First-principles data

| Crystal | Case | Theory | Remark | Result |
|---|---|---|---|---|
| Pt₃Se₄Te₂ | atomically thin sheet, 180°-twisted bilayer, Se-on-Te stacking | r²SCAN | doubtful | DOS near EF (about ±0.2 eV) 0.236 states/eV per atom |
| Ta₂SiS₂ | atomically thin sheet | DFT-LDA | - | DOS near EF (about ±0.2 eV) 0.361 states/eV per atom |
| Pt₂STe | atomically thin sheet, two monolayers in the same orientation, sulfur above tellurium | RPBE | - | DOS near EF (about ±0.2 eV) 0.535 states/eV per atom |
| TaS₂ | atomically thin sheet, parallel-stacked bilayer, S on top of S | LDA (VWN) | - | DOS near EF (about ±0.2 eV) 0.500 states/eV per atom |
| HfSTe | atomically thin sheet, 180°-twisted bilayer, S-on-Te stacking | SCAN | - | DOS near EF (about ±0.2 eV) 0.161 states/eV per atom |
| TaSSe | sheet, two layers, parallel, Se over S | rev-vdW-DF2 | - | DOS near EF (about ±0.2 eV) 0.804 states/eV per atom; interlayer binding energy of the bilayer 0.282 J m-2 |
| ZnAl2S4 | sheet, two layers, turned 180°, S over S | r²SCAN | - | DOS near EF (about ±0.2 eV) 0.121 states/eV per atom |
| TaSTe | atomically thin sheet | GGA-PBEsol | - | DOS near EF (about ±0.2 eV) 0.781 states/eV per atom |
| GeGaSbTe₄ | atomically thin sheet | DFT-LDA | - | DOS near EF (about ±0.2 eV) 0.557 states/eV per atom |
| NbSe₂ | atomically thin sheet | DFT-LDA | - | DOS near EF (about ±0.2 eV) 0.891 states/eV per atom |
| TiSe2 | sheet, two layers, parallel, Se over a deeper Se | PBE+D3(BJ) | - | DOS near EF (about ±0.2 eV) 0.288 states/eV per atom; interlayer binding energy of the bilayer 0.541 J m-2 |
| ZrTe₂ | atomically thin sheet, two monolayers in the same orientation, tellurium above zirconium | optB88-vdW | - | DOS near EF (about ±0.2 eV) 0.299 states/eV per atom |